- Ag3Al5 [P4/mmm], (110) surface, 4.0 Å film: GGA-PBEsol surface formation energy 1.16 J/m2
- intermetallic Hf2TiPt9 [#123], Ti_Hf^× center, vs. pure elements, 24 atoms/cell: TM (remark: doubtful: it includes the strain energy of another functional's geometry) formation energy 1.07 eV